Simulation summary

With LAK on r2SCAN geometries, we obtain for an O atom (neighbours Ga at 1.85 Å (which has 4 O), Ga at 1.86 Å (3 O), Zn at 2.02 Å (4 O); 3.07 Å from the defect) at an O vacancy (charge +1; the missing O was bonded to 3 Ga; nearest metals Ga at 1.7 Å, Ga at 2.7 Å, Ga at 3.2 Å, Zn at 3.3 Å and Zn at 3.4 Å) in amorphous In-Ga-Zn-O (In:Ga:Zn = 1:2:1) (remark: not checked against measurements; a learned potential made the glass; this form is never the stable one in HSE06) an isotropic ¹⁷O hyperfine coupling of -66.9 MHz, a principal ¹⁷O hyperfine value (smallest in size) of -53.8 MHz, a principal ¹⁷O hyperfine value (middle in size) of -54.1 MHz and a principal ¹⁷O hyperfine value (largest in size) of -92.7 MHz. Calculations on an O atom (neighbours Ga at 1.87 Å (which has 3 O), Zn at 2.00 Å (4 O), Ga at 2.03 Å (5 O), In at 2.25 Å (5 O); 2.85 Å from the defect) at an O vacancy (charge +1; the missing O was bonded to 1 In, 1 Ga and 2 Zn; nearest metals Ga at 1.8 Å, In at 2.3 Å, Zn at 2.3 Å, Zn at 2.5 Å and Zn at 3.4 Å) in amorphous In-Ga-Zn-O (In:Ga:Zn = 4:1:1) with r2SCAN meta-GGA (remark: not checked against measurements; a learned potential made the glass; it may ionize in a larger cell; this form is never the stable one in HSE06) yield an isotropic ¹⁷O hyperfine coupling of -46.4 MHz, a principal ¹⁷O hyperfine value (smallest in size) of -36.4 MHz, a principal ¹⁷O hyperfine value (middle in size) of -36.6 MHz and a principal ¹⁷O hyperfine value (largest in size) of -66.1 MHz. With HSE06 on r2SCAN geometries, we obtain for an O atom (neighbours Ga at 1.83 Å (which has 4 O), Ga at 1.85 Å (3 O), Zn at 2.09 Å (5 O); 3.67 Å from the defect) at an O vacancy (charge +1; the missing O was bonded to 1 In and 3 Ga; nearest metals Ga at 2.0 Å, Ga at 2.3 Å, Ga at 2.4 Å, In at 2.5 Å and Ga at 3.7 Å) in amorphous-phase InGaZnO4 (remark: not checked against measurements; a learned potential made the glass; it may ionize in a larger cell; this form is never the stable one in HSE06) an isotropic ¹⁷O hyperfine coupling of -54.2 MHz, a principal ¹⁷O hyperfine value (smallest in size) of -45.4 MHz, a principal ¹⁷O hyperfine value (middle in size) of -46.0 MHz and a principal ¹⁷O hyperfine value (largest in size) of -71.2 MHz. Calculations on an O atom (neighbours Zn at 2.00 Å (which has 4 O), Zn at 2.10 Å (4 O), In at 2.13 Å (5 O), In at 2.24 Å (6 O); 2.61 Å from the defect) at interstitial H (charge 0; as H on metal; nearest metals Zn at 1.7 Å, Zn at 1.8 Å, Zn at 2.5 Å, Zn at 3.1 Å and In at 3.3 Å) in amorphous oxide of In and Zn in the atomic ratio 1:2 with HSE06 on r2SCAN geometries (remark: a learned potential made the glass; the structure isn't a minimum in HSE06; this form is never the stable one in HSE06) yield an isotropic ¹⁷O hyperfine coupling of -14.0 MHz, a principal ¹⁷O hyperfine value (smallest in size) of 0.8 MHz, a principal ¹⁷O hyperfine value (middle in size) of 1.2 MHz and a principal ¹⁷O hyperfine value (largest in size) of -43.9 MHz. Calculations on an O atom (neighbours Zn at 1.90 Å (which has 4 O), Zn at 1.96 Å (4 O), In at 2.10 Å (5 O), Zn at 2.13 Å (4 O); 2.4 Å from the defect) at interstitial H (charge 0; as H on metal; nearest metals Zn at 1.7 Å, In at 2.2 Å, Zn at 2.4 Å, Zn at 2.6 Å and Zn at 3.2 Å) in amorphous In-Ga-Zn oxide (In:Ga:Zn = 1:1:2) with LAK on r2SCAN geometries (remark: a learned potential made the glass; the structure isn't a minimum in HSE06; this form is never the stable one in HSE06) yield an isotropic ¹⁷O hyperfine coupling of -52.1 MHz, a principal ¹⁷O hyperfine value (smallest in size) of -32.3 MHz, a principal ¹⁷O hyperfine value (middle in size) of -32.7 MHz and a principal ¹⁷O hyperfine value (largest in size) of -91.3 MHz. With HSE06 on r2SCAN geometries, we obtain for an O atom (neighbours Zn at 1.89 Å (which has 3 O), Ga at 1.93 Å (4 O), Zn at 2.02 Å (4 O), Zn at 2.31 Å (5 O); 2.36 Å from the defect) at an O vacancy (charge +1; the missing O was bonded to 1 Ga and 2 Zn; nearest metals Ga at 1.8 Å, Zn at 2.1 Å, Zn at 2.3 Å, Zn at 3.2 Å and Ga at 3.4 Å) in amorphous oxide of Ga and Zn in the atomic ratio 1:2 (remark: not checked against measurements; a learned potential made the glass; it may ionize in a larger cell; this form is never the stable one in HSE06) an isotropic ¹⁷O hyperfine coupling of -122 MHz, a principal ¹⁷O hyperfine value (smallest in size) of -111 MHz, a principal ¹⁷O hyperfine value (middle in size) of -111 MHz and a principal ¹⁷O hyperfine value (largest in size) of -145 MHz. With LAK on r2SCAN geometries, we obtain for an O atom (neighbours Zn at 2.02 Å (which has 3 O), In at 2.05 Å (4 O), In at 2.07 Å (5 O); 2.37 Å from the defect) at an O vacancy holding two H (charge +1; as two H on metals; the missing O was bonded to 1 In and 3 Zn; nearest metals Zn at 1.8 Å, Zn at 1.9 Å, Zn at 2.1 Å, In at 2.6 Å and Ga at 3.2 Å) in amorphous In-Ga-Zn-O (In:Ga:Zn = 1:1:4) (remark: a learned potential made the glass; this form is never the stable one in HSE06) an isotropic ¹⁷O hyperfine coupling of -50.4 MHz, a principal ¹⁷O hyperfine value (smallest in size) of -34.6 MHz, a principal ¹⁷O hyperfine value (middle in size) of -34.8 MHz and a principal ¹⁷O hyperfine value (largest in size) of -81.9 MHz. Calculations on an O atom (neighbours Ga at 1.92 Å (which has 3 O), Ga at 1.99 Å (4 O), Zn at 2.09 Å (5 O), In at 2.29 Å (5 O); 2.83 Å from the defect) at an O vacancy holding one H (charge 0; as H on metal; the missing O was bonded to 2 Ga and 1 Zn; nearest metals Ga at 1.7 Å, Zn at 1.9 Å, Ga at 1.9 Å, Ga at 2.9 Å and Zn at 3.5 Å) in amorphous In-Ga-Zn-O (In:Ga:Zn = 1:3:2) with LAK on r2SCAN geometries (remark: not checked against measurements; a learned potential made the glass; this form is never the stable one in HSE06) yield an isotropic ¹⁷O hyperfine coupling of -40.6 MHz, a principal ¹⁷O hyperfine value (smallest in size) of -33.9 MHz, a principal ¹⁷O hyperfine value (middle in size) of -34.1 MHz and a principal ¹⁷O hyperfine value (largest in size) of -53.8 MHz. Calculations on an O atom (neighbours Zn at 1.92 Å (which has 3 O), Zn at 1.94 Å (4 O), Zn at 2.00 Å (4 O), Zn at 2.15 Å (5 O); 3.61 Å from the defect) at an O vacancy (charge +1; the missing O was bonded to 5 Zn; nearest metals Zn at 2.2 Å, Zn at 2.2 Å, Zn at 2.3 Å, Zn at 2.4 Å and Zn at 2.7 Å) in amorphous Ga-Zn oxide (Ga:Zn = 1:5) with HSE06 on r2SCAN geometries (remark: not checked against measurements; a learned potential made the glass; it may ionize in a larger cell; this form is never the stable one in HSE06) yield an isotropic ¹⁷O hyperfine coupling of -39.7 MHz, a principal ¹⁷O hyperfine value (smallest in size) of -30.2 MHz, a principal ¹⁷O hyperfine value (middle in size) of -30.5 MHz and a principal ¹⁷O hyperfine value (largest in size) of -58.4 MHz. Calculations on an O atom (neighbours Ga at 1.84 Å (which has 5 O), Ga at 1.89 Å (3 O), Zn at 1.97 Å (5 O); 3.1 Å from the defect) at an O vacancy holding one H (charge 0; as H on metal; the missing O was bonded to 2 Ga and 1 Zn; nearest metals Ga at 1.9 Å, Ga at 2.0 Å, Zn at 2.3 Å, Ga at 3.2 Å and Ga at 3.3 Å) in amorphous oxide of Ga and Zn in the atomic ratio 5:1 with LAK on r2SCAN geometries (remark: not checked against measurements; a learned potential made the glass; it may ionize in a larger cell; this form is never the stable one in HSE06) yield an isotropic ¹⁷O hyperfine coupling of -65.6 MHz, a principal ¹⁷O hyperfine value (smallest in size) of -55.8 MHz, a principal ¹⁷O hyperfine value (middle in size) of -56.2 MHz and a principal ¹⁷O hyperfine value (largest in size) of -84.8 MHz. Calculations on an O atom (neighbours Zn at 1.86 Å (which has 3 O), Zn at 1.88 Å (3 O), Zn at 1.97 Å (4 O); 2.98 Å from the defect) at an O vacancy (charge +1; the missing O was bonded to 4 Zn; nearest metals Zn at 1.9 Å, Zn at 2.0 Å, Zn at 2.3 Å, Zn at 2.5 Å and Zn at 2.6 Å) in amorphous In-Ga-Zn-O (In:Ga:Zn = 1:3:6) with r2SCAN meta-GGA (remark: not checked against measurements; a learned potential made the glass; it may ionize in a larger cell; this form is never the stable one in HSE06) yield an isotropic ¹⁷O hyperfine coupling of -59.5 MHz, a principal ¹⁷O hyperfine value (smallest in size) of -53.3 MHz, a principal ¹⁷O hyperfine value (middle in size) of -53.8 MHz and a principal ¹⁷O hyperfine value (largest in size) of -71.3 MHz. With LAK on r2SCAN geometries, we obtain for an O atom (neighbours Ga at 1.83 Å (which has 4 O), Ga at 1.92 Å (3 O), Ga at 1.92 Å (5 O); 3.17 Å from the defect) at an O vacancy (charge +1; the missing O was bonded to 2 Ga; nearest metals Ga at 1.9 Å, Ga at 2.9 Å, Ga at 3.1 Å, Ga at 3.4 Å and Ga at 3.5 Å) in amorphous-phase Ga2O3 (remark: not checked against measurements; a learned potential made the glass; this form is never the stable one in HSE06) an isotropic ¹⁷O hyperfine coupling of -86.0 MHz, a principal ¹⁷O hyperfine value (smallest in size) of -73.0 MHz, a principal ¹⁷O hyperfine value (middle in size) of -74.0 MHz and a principal ¹⁷O hyperfine value (largest in size) of -110 MHz.